First-principles data

r2SCAN+U predicts that the potassium nickel oxide K4Ni3O6 (#1) has a bulk modulus K of 42 GPa.
HSE06 predicts that the yttrium manganese sulfide Y2MnS4 (#36) has a cell volume per atom of 21.6 Å3/atom.
the RPA on formation and cohesion (on r2SCAN's orbitals) gives SrCaAl4O8 (Imm2) a RPA cohesive energy of 5.93 eV atom⁻¹ and a RPA-calculated E_form of -3.38 eV atom⁻¹.
r2SCAN predicts that CaNi2GeAs (#107) has an electrical resistivity of a square nanowire 8 nm wide at 300 K (r2SCAN) of 32.8 μΩ cm.
HSE06 predicts that the chromium vanadium molybdenum oxide CrVMoO7 (#2) has a largest site-resolved magnetic moment of 2.39 μ_B, a magnetization of 0.00 T and an energy by which FM order is favored over the best competing order of -5 meV per magnetic atom.
HSE06 gives Cu2VO5 (Pnnm) (remark: the magnetic order is undecided) a largest site-resolved magnetic moment of 0.76 μ_B and a magnetization of 0.00 T.
r2SCAN predicts that intermetallic NdFeAl4 (#51) has a calculated density of 4.76 g/cc, a decomposition energy (negative if stable) of 38 meV per atom and a density of states at the Fermi level of 0.36 per eV per atom.
r2SCAN gives Sc5Ni2Sb (I4/mcm) a calculated electronic band gap of 0.00 eV.
r2SCAN gives the silver aluminum tin sulfide AgAlSnS4 (#82) a calculated density of 3.75 g/cc, a decomposition energy (negative if stable) of 28 meV per atom and a cohesive energy of 3.78 eV atom⁻¹.
derived from the RPA on formation and cohesion (on r2SCAN's orbitals) predicts that Ba2Ta5O9 (P4/mmm) has a RPA-calculated energy of formation per atom of oxygen of -4.95 eV.
HSE06 gives the barium strontium thorium telluride Ba2SrThTe7 (#44) a total magnetic moment per atom of 0.00 Bohr magnetons per atom.
AFQMC on cohesion (with the RPA's size correction) gives AgAl3As2Se2 (#115) an E_coh (AFQMC) of 3.77 eV atom⁻¹ and a ratio of the correlation contribution to the total cohesive energy of 40 %.
r2SCAN gives anhydrite-type NaClO4 a shear modulus G of 13 GPa and an elastic modulus (E) of 33 GPa.
r2SCAN gives La5AgS8 (I-4) a total magnetic moment per atom of 0.00 Bohr magnetons per atom.
r2SCAN gives intermetallic NdFe2Al (#51) a shear modulus G of 47 GPa and an elastic modulus (E) of 117 GPa.
r2SCAN predicts that monoclinic ThC2 has a formation energy from the elements of -0.39 eV atom⁻¹. Experiment gives it a formation enthalpy of -122.2 kJ/mol (monoclinic, 298 K).
r2SCAN predicts that the manganese aluminum germanide Mn3Al2Ge (#47) has a total magnetic moment per atom of 0.00 Bohr magnetons per atom.
r2SCAN predicts that Cu2SiS3 (#14) has a bulk modulus K of 56 GPa.
r2SCAN predicts that CaGeF6 (#148) has a formation energy from the elements of -3.30 eV atom⁻¹.
HSE06 gives the calcium carbide Ca2C3 (#12) a calculated electronic band gap of 1.77 eV.
r2SCAN gives Fe6GeB2 (#12) a shear modulus G of 80 GPa and an elastic modulus (E) of 210 GPa.
HSE06 gives Zn2GeSiP4 (#82) a calculated electronic band gap of 1.89 eV.
AFQMC on cohesion (with the RPA's size correction) gives antifluorite Li2Te (#225) an E_coh (AFQMC) of 3.112 eV atom⁻¹ and a ratio of the correlation contribution to the total cohesive energy of 32 %. Experimentally, Li2Te (Fm-3m) has a cohesive energy of 2.97 eV per atom (heats of formation).
PBEsol+DMFT at 600 K with a fixed double counting, paramagnetic gives MnFe3Ga (P21/m) an energy gap from paramagnetic DMFT of 0.0 eV, a largest instantaneous local magnetic moment along one axis from DMFT of 3.34 μ_B and a largest persistent on-site moment along one axis in the paramagnetic DMFT solution of 3.04 μ_B.
r2SCAN+rVV10 gives Rb2Na4Ni2O5 (Pnnm) a calculated direct gap Eg^dir of 1.30 eV.
r2SCAN+U predicts that the (0001) ilmenite-type MnSnO3 surface (#148) has a valence band maximum below the vacuum level of 5.01 eV.
r2SCAN gives the (310) surface of rubidium copper sulfide RbCu2S3 (#12) (remark: perhaps lowered by a distortion) an E_surf of 0.14 J m-2.
AFQMC on cohesion (with the RPA's size correction) gives CuPt-ordered GaAlAs2 an E_coh (AFQMC) of 3.65 eV atom⁻¹ and a ratio of the correlation contribution to the total cohesive energy of 44.2 %.
r2SCAN+rVV10 gives RuSi4P4 (#1) a calculated density of 3.72 g/cc, a decomposition energy (negative if stable) of -85 meV per atom and a cohesive energy of 4.88 eV atom⁻¹.
r2SCAN+rVV10 gives the (110) Hg3Se2F2 surface (#199) (remark: may be polar) an E_surf of 0.57 J m-2.
r2SCAN+rVV10 predicts that the (100) SiSeS surface (#14) has an E_surf of 0.11 J m-2.
HSE06, with r2SCAN's spin-orbit correction and a shift set by hand gives ZnAlSbTe (#31) (light: 520, lifetime: 1, gap: HSE06, bands: semilocal, shift: 0.18) (remark: with an input set by hand) a calculated energy gap of the cell's light-absorbing material of 2.16 eV.